Simulation summary

1. two-Si-backed N dangling-bond trap near Si3N4 on polar-face Al0.25Ga0.75N, 5.5 Å into the amorphous Si3N4 from interface 1, the metal face, (0001), of Al0.25Ga0.75N against Si3N4, total charge 0, reaction: N• + H2 → N-H + H: HSE06 (remark: one path at one site in one model; an end point may not be fully relaxed; the path dips below its end; not checked against measurements) reaction energy (final less initial state) -1.11 eV
2. silicon dangling bond with two Si neighbors and one O neighbor, near the interface between Si(001) and SiO2, 1.2 Å into the Si from interface 1, total charge 0, reaction: Si• + HCl → Si-Cl + H: r2SCAN+rVV10 (remark: one path at one site in one model; the released atom ends up bonded, not free; an end point may not be fully relaxed; the path dips below its start; the path dips below its end; not checked against measurements) reaction energy (final less initial state) -0.94 eV
3. a regular In-O bond near the interface of amorphous SiO2 on amorphous InGaZnO4, 1.8 Å into the amorphous InGaZnO4 from interface 1, total charge 0, reaction: among the atoms of In-O + HF, a step that breaks In-O, In-O, Zn-O, Zn-F, Zn-O and O-H and forms In-O, In-F, Zn-O, Zn-O and O-H: HISS (remark: one path at one site in one model; may include a change elsewhere in the stack; not checked against measurements) reaction energy (final less initial state) -0.19 eV
4. C₃≡Si• defect near the nitrided SiO2/4H-SiC interface on the (0001) and (000-1) faces, 0.7 Å into the 4H-SiC from interface 1, the Si face, (0001), of 4H-SiC against nitrided SiO2, total charge 0, reaction: Si• + HF → Si-F + H: HSE06 (remark: one path at one site in one model; the reactants have a lower arrangement; the products have a lower arrangement; not checked against measurements) reaction energy (final less initial state) -0.05 eV
5. near-interface Ga dangling bond with three N back-bonds at SiO2 on both polar faces of GaN, 0.7 Å into the GaN from interface 1, the Ga face, (0001), of GaN against SiO2, total charge 0, reaction: Ga-H + H′2 → Ga-H′ + HH′: r2SCAN+rVV10 (remark: one path at one site in one model; an end point may not be fully relaxed; the path dips below its end; not checked against measurements) reaction energy (final less initial state) -0.44 eV
6. Si dangling bond back-bonded to two Si and one O near the interface of the HfO2/SiO2/Si(001) stack, 0.6 Å into the Si from interface 1, the upper (001) face of Si against SiO2, total charge 0, reaction: Si• + H2S → Si-SH + H: r²SCAN (remark: one path at one site in one model; the released atom ends up bonded, not free; not checked against measurements) reaction energy (final less initial state) -1.05 eV
7. a Si dangling bond (backed by three Si) near the interface of Al2O3 on Si(001), 0.9 Å into the Si from interface 1, the upper (001) face of Si against Al2O3, total charge 0, reaction: Si-H + H2O → Si-OH + H2: HISS (remark: one path at one site in one model; an end point may not be fully relaxed; the path dips below its end; not checked against measurements) reaction energy (final less initial state) -0.32 eV
8. regular As-As bond near the Al2O3/As-terminated In0.5Ga0.5As(001) interface, 1.2 Å into the In0.5Ga0.5As from interface 1, the upper As-terminated (001) face of In0.5Ga0.5As against Al2O3, total charge 0, reaction: among the atoms of As-As + H2, a step that breaks As-As and H-H and forms As-H and As-H: RPBE (remark: one path at one site in one model; not checked against measurements) reaction energy (final less initial state) 0.41 eV
9. oxygen vacancy near the a-Al2O3/a-InGaZnO4 interface, 6.4 Å into the amorphous InGaZnO4 from interface 1, total charge 0, reaction: the O vacancy + H2 → 2 H on its cations: RPBE (remark: one path at one site in one model; an end point may not be fully relaxed; the path dips below its end; not checked against measurements) reaction energy (final less initial state) 0.95 eV
10. regular network Zn-O bond near the interface of a-InGaZn4O7 with an a-HfO2 overlayer, 1.9 Å into the amorphous InGaZn4O7 from interface 2, total charge 0, reaction: among the atoms of Zn-O + HF, a step that breaks Zn-O, Zn-F, O-Hf, Hf-O and O-H and forms Zn-F, O-Hf, O-H and Hf-O: r2SCAN+rVV10 (remark: one path at one site in one model; may include a change elsewhere in the stack; an end point may not be fully relaxed; not checked against measurements) reaction energy (final less initial state) 0.40 eV
11. oxygen vacancy near the a-Al2O3/a-In3GaZn2O8 interface, 2.6 Å into the amorphous In3GaZn2O8 from interface 1, total charge +1, reaction: H in the O vacancy → the vacancy + H on a nearby anion: r²SCAN (remark: one path at one site in one model; an end point may not be fully relaxed; may include a change elsewhere in the stack; the path dips below its end; the products have a lower arrangement; not checked against measurements) reaction energy (final less initial state) 0.15 eV
12. two-Si-backed N dangling-bond trap near Si3N4 on polar-face GaN, 4.8 Å into the amorphous Si3N4 from interface 2, the N face, (000-1), of GaN against Si3N4, total charge 0, reaction: N-H + H′2 → N-H′ + HH′: r2SCAN+rVV10 (remark: one path at one site in one model; not checked against measurements) reaction energy (final less initial state) 0.00 eV